First-principles data

PBEsol ΔSCF on r2SCAN+rVV10 geometries run on α-cristobalite SiO2(101) with 4.9 single silanols per nm², Si atom (in C2H6NSi; bonded to H, N and C, and to O of the surface) of the adsorbed product of the step O-SiH(NMe2)2* → O-SiH(NMeCH2)* + HNMe2 (earlier: SiH(NMe2)3 binds at O-H and loses NMe2 as HNMe2), coverage 0.61 per nm² (remark: its lab check passed, but had no case like this; the product may have lower forms) finished: Si 2p3/2 core-electron binding energy (CEBE) from the adsorbate-free substrate's vacuum level on a scale anchored to one measured line = 107.45 eV, ΔEB(Si 2p3/2) relative to the substrate line = -0.96 eV
PBEsol ΔSCF on r2SCAN+rVV10 geometries run on CH3-terminated Si(111) (one CH3 per surface Si atom), surface Si atom (bonded to 3 Si, and to F of the adsorbate; 2.0 Å below the adsorbate-free surface's top heavy atom) beside reacted BF3 (split into CH3BF2 (with CH3 from the slab, with no bond to the surface) and F (on Si)), adsorption density 0.87 nm⁻² (remark: its lab check passed, but had no case like this; other products may be lower) finished: Si 2p3/2 core-electron binding energy (CEBE) from the adsorbate-free substrate's vacuum level on a scale anchored to one measured line = 104.29 eV, ΔEB(Si 2p3/2) relative to the substrate line = 1.09 eV